orthorhombic Mg2GaPN4 [No. 31] | AMSET without the carriers' screening of phonons (r2SCAN's bands fitted to HSE06's, with spin-orbit coupling) | share of polar phonons in the pure crystal's scattering of electrons at 600 K: 87 % | ratio of the best axis's peak power factor with electrons at 600 K by AMSET to the worst axis's at that doping: 2.0 | peak power factor with electrons at 600 K by AMSET along the best axis: 3.9 μW/(cm K²) | conductivity with 10¹⁹ electrons per cm³ at 600 K by AMSET: 56 S/cm | mobility with 10¹⁹ electrons per cm³ at 600 K by AMSET: 35 cm²/(V s)
ZnAlSbTe [R3m], temperature: 600, carriers: electrons, doping: 19 | DFT-r2SCAN | share of polar phonons in the pure crystal's scattering of electrons at 600 K: 82 % | rate at which polar phonons scatter electrons in the pure crystal at 600 K: 41.8 per ps | conductivity with 10¹⁹ electrons per cm³ at 600 K by AMSET: 117 S/cm | electrons' deformation potential: 3.5 eV | electronic permittivity, as AMSET was given it: 9.0
orthorhombic ordered Cd0.6Zn0.4Te0.2Se0.8 [No. 44] | AMSET without the carriers' screening of phonons (r2SCAN's bands fitted to HSE06's, with spin-orbit coupling) | share of polar phonons in the pure crystal's scattering of electrons at 600 K: 97 % | ratio of the best axis's peak power factor with electrons at 600 K by AMSET to the worst axis's at that doping: 1.1 | peak power factor with electrons at 600 K by AMSET along the best axis: 4.4 μW/(cm K²) | conductivity with 10¹⁹ electrons per cm³ at 600 K by AMSET: 209 S/cm | mobility with 10¹⁹ electrons per cm³ at 600 K by AMSET: 130 cm²/(V s)
cubic BiRhTe (bismuth rhodium telluride) [No. 198], temperature: 600, carriers: electrons, doping: 19 | DFT-r2SCAN | share of polar phonons in the pure crystal's scattering of electrons at 600 K: 88 % | rate at which polar phonons scatter electrons in the pure crystal at 600 K: 26.3 per ps | electrons' deformation potential: 2.4 eV | electronic permittivity, as AMSET was given it: 31.9
wurtz-stannite Cu2HgSiS4 | AMSET without the carriers' screening of phonons (r2SCAN's bands fitted to HSE06's, with spin-orbit coupling) | share of polar phonons in the pure crystal's scattering of electrons at 600 K: 93 % | ratio of the best axis's peak power factor with electrons at 600 K by AMSET to the worst axis's at that doping: 2.9 | peak power factor with electrons at 600 K by AMSET along the best axis: 6.1 μW/(cm K²) | conductivity with 10¹⁹ electrons per cm³ at 600 K by AMSET: 78 S/cm | mobility with 10¹⁹ electrons per cm³ at 600 K by AMSET: 49 cm²/(V s)
tetragonal AgMg2AlSe4 (silver magnesium aluminum selenide) [No. 121] | AMSET without the carriers' screening of phonons (r2SCAN's bands fitted to HSE06's, with spin-orbit coupling) | share of polar phonons in the pure crystal's scattering of electrons at 600 K: 96 % | ratio of the best axis's peak power factor with electrons at 600 K by AMSET to the worst axis's at that doping: 1.0 | peak power factor with electrons at 600 K by AMSET along the best axis: 3.7 μW/(cm K²) | conductivity with 10¹⁹ electrons per cm³ at 600 K by AMSET: 100 S/cm | mobility with 10¹⁹ electrons per cm³ at 600 K by AMSET: 62 cm²/(V s)
chalcopyrite ZnGeP2 | AMSET without the carriers' screening of phonons (r2SCAN's bands fitted to HSE06's, with spin-orbit coupling) | share of polar phonons in the pure crystal's scattering of electrons at 600 K: 91 % | ratio of the best axis's peak power factor with electrons at 600 K by AMSET to the worst axis's at that doping: 1.2 | peak power factor with electrons at 600 K by AMSET along the best axis: 79.6 μW/(cm K²) | conductivity with 10¹⁹ electrons per cm³ at 600 K by AMSET: 151 S/cm | mobility with 10¹⁹ electrons per cm³ at 600 K by AMSET: 94 cm²/(V s)
tetragonal ordered Mg0.25Hg0.25Cd0.5Te [No. 121] | AMSET without the carriers' screening of phonons (r2SCAN's bands fitted to HSE06's, with spin-orbit coupling) | share of polar phonons in the pure crystal's scattering of electrons at 600 K: 97 % | ratio of the best axis's peak power factor with electrons at 600 K by AMSET to the worst axis's at that doping: 1.1 | peak power factor with electrons at 600 K by AMSET along the best axis: 3.6 μW/(cm K²) | conductivity with 10¹⁹ electrons per cm³ at 600 K by AMSET: 182 S/cm | mobility with 10¹⁹ electrons per cm³ at 600 K by AMSET: 113 cm²/(V s)